Crystal & Space group & System & Theory & Remark & Calculated band gap [eV] \\
\hline
tetragonal Li₂BaSiO₄ & #121 & +1% equibiaxial strain in (100) & r2SCAN+rVV10 & - & 5.26 \\
HfRh4In2Si & P4/mmm & - & HSEsol+SOC & - & 0.00 \\
monoclinic Ti₃ZrS₃Se₅ & #8 & - & HSE06+D3(BJ) & doubtful & 0.38 \\
monoclinic Cs₂BaZn₂Se₄ & #12 & - & DD-RSH-CAM & - & 3.39 \\
trigonal Sr₃Fe₂PbO₉ & #164 & - & DFT-PBEsol & - & 0.00 \\
CdZn7O8 & P3m1 & +2% biaxial strain in the (11-20) plane & hybrid DFT (HSE06) & - & 1.67 \\
hexagonal Co₄PdNi & #187 & - & PBEsol+DMFT & - & 0.00 \\
tetragonal Zr₈FeCoZn₂ & #139 & - & DFT (LDA) & - & 0.00 \\
IrBiS & P213 & -1.2% uniaxial strain along [001] & AM05 & - & 0.78 \\
trigonal Sr₃Ag₂Zn₂Sb₄ & #164 & - & HSEsol & - & 0.00 \\
GeI3 & R-3 & +3% biaxial strain in the (10-10) plane & GW (G0W0 from r2SCAN) & - & 4.06 \\
monoclinic Sn₃HfSSe₇ & #8 & uniaxial strain ε = -0.5% along [010] & HISS & - & 0.70 \\